Simulation summary

Crystal  System  Functional  Remark  Result
W(110) (clean surface)  reaction HfCl4 → HfCl3* + Cl* at a full inhibitor layer of (tert-butyl)(dimethylamino)dimethylsilane (bound by SiMe2(tBu)(NMe2) → SiC8H20N* + ½ H2; 2.0 per nm²), 1.48 nm² surface unit cell  rev-vdW-DF2//r2SCAN+rVV10  not checked against measurements; from a constrained structure, not a true saddle; the inhibitors move aside, over an unknown barrier; the top may be a constrained point on the way into the layer  saddle-point energy relative to the isolated reactants 1.25 eV; transition-state destabilization by the inhibitor (positive if raised), inhibited minus uninhibited surface at their respective best sites 3.87 eV
methylated amorphous SiO2 (a model of SiOCH), with 2.8 Si-CH3 and 1.4 OH per nm²  reaction O-H* + Cu(dmap)2 → O-Cu(dmap)* + Hdmap (Cu(dmap)2 = bis(1-dimethylamino-2-propoxo)copper) at a full inhibitor layer of (dimethylamino)trimethylsilane (bound by SiMe3(NMe2) + H* → SiC3H9* + C2H7N; 0.7 per nm²), 1.45 nm² cell, gas at 10 Pa  transition-state theory on r2SCAN+rVV10  not checked against measurements; one patch of a glass that a learned potential made; the slab may have a lower form; with estimated vibrations  Arrhenius activation energy for reaction from the adsorbed state (250 °C) 0.58 eV; log10 A (s⁻¹), reaction from the adsorbed state, 250 °C 12.3; log10 of the rate constant from the adsorbed state in s⁻¹ at 250 °C 6.7; lg(k_rev/s⁻¹), T = 250 °C 10.5; −kB d ln k_des/d(1/T) of the gaseous product at 250 °C 1.13 eV; lg(A/s⁻¹), desorption of the gaseous product, T = 250 °C 19.3
amorphous HfO2 with 6.7 OH per nm²  reaction [C3H4F3S]* + Hf(NMe2)4 → NMe2* + [C3H4F3S]Hf(NMe2)3 (Hf(NMe2)4 = tetrakis(dimethylamido)hafnium) at a full inhibitor layer of CF3C2H4SH (bound by CF3C2H4SH + OH* → C3H4SF3* + H2O; 3.3 per nm²), 1.19 nm² cell  rev-vdW-DF2//r2SCAN+rVV10  not checked against measurements; one patch of a glass that a learned potential made  ΔEr for forming the adsorbed products from the non-interacting reactants -0.63 eV; energy of the separated products relative to the separated reactants 0.10 eV
bare Cu(111)  reaction Ru(tmm)(CO)3 → Ru(CO)3* + tmm* (Ru(tmm)(CO)3 = tricarbonyl(trimethylenemethane)ruthenium) at a full inhibitor layer of isopropanol (bound by iPrOH → C3H7O* + ½ H2; 3.4 per nm²), less one molecule per cell,, 1.48 nm² cell  optB88-vdW//r2SCAN+rVV10  not checked against measurements; from a constrained structure, not a true saddle; the inhibitors move aside, over an unknown barrier; the top may be a constrained point on the way into the layer  saddle-point energy relative to the isolated reactants -0.19 eV; transition-state destabilization by the inhibitor (positive if raised), inhibited minus uninhibited surface at their respective best sites -0.08 eV
TiN (100), bare  inhibitor layer of benzoic acid (bound by PhCOOH → C7H5O2* + ½ H2), 1.78 nm² surface unit cell  RPBE//r2SCAN+rVV10  r2SCAN+rVV10 missed its lab check on layers' densities and losses; its electronic state is in doubt  coverage at saturation, defined by site exhaustion or by further molecules gaining over 1.8 eV less than the first 4.5 molecules per nm²
bare Ru(0001)  tetrakis(dimethylamido)hafnium adsorbed on a full inhibitor layer of pentanenitrile (bound by BuCN → C5H8N* + ½ H2; 2.5 per nm²), 1.57 nm² cell  r2SCAN+rVV10  -  nearest-neighbour distance from the molecule's H to surface Ru 2.69 angstrom; z(Hf, precursor) − z(top heavy atom, undisturbed layer) 3.0 angstrom; Bader charge of the adsorbate 0.01 e
amorphous Al2O3 with 7.2 F per nm²  reaction Hf(OtBu)4 → Hf(OtBu)3* + OtBu* (Hf(OtBu)4 = tetrakis(tert-butoxo)hafnium), 2.22 nm² cell  HSE06-D3(BJ)//r2SCAN+rVV10  r2SCAN+rVV10 missed its lab check on barriers; a higher saddle may lie on the way; an unconfirmed saddle; includes a rearrangement of the surface; one patch of a glass that a learned potential made; the slab has a lower form  reaction barrier from the adsorbed state 0.25 eV